compound & space group & system & method & remark & result \\
\hline
tetragonal BaPt$_{2}$Ga$_{2}$ & P4/nmm & - & MACE-MPA-0 (machine-learned potential) & - & volume 22 Å³ per atom \\
2H-tantalum disulphide & - & tin dopant on a tantalum site (Sn$_{Ta}$), 1 out of 8 & r²SCAN-L & doubtful: the cells may differ in a second way, such as a distortion that only some of them made, so their differences needn't come from the stated change & density of states within about 0.4 eV of the Fermi level 0.490 states/eV per atom \\
cubic Y$_{3}$Fe$_{4}$Ga$_{4}$ & I$\bar{4}$3m & (001) face, t$_{film}$ = 3.6 Å & HSE12 & - & net magnetic moment 0.8 μB per atom \\
orthorhombic Cu2GeSe3 & Imm2 & (010) surface, 5.8 Å film & LDA & - & density of states within about 0.2 eV of the Fermi level 0.255 states/eV per atom \\
FeSi-type ruthenium monosilicide & P2$_{1}$3 & lithium dopant on a silicon site (Li$_{Si}$), 1 out of 16 & MVS & - & calculated gap between filled and empty levels 0.000 eV \\
monoclinic ordered Zr$_{0.75}$Ti$_{0.25}$Se$_{3}$ & Cm & - & HSE06+D3 & - & energy of mixing from ZrSe3 and TiSe3 in the P21/m structure 7.770 meV/atom \\
MgScHf & P4/nmm & (100) surface, 11.1 Å film & r2SCAN & - & work function 3.2 eV \\
CaRu4Sn6 & I-42m & - & r2SCAN & - & formation energy -0.3 eV per atom \\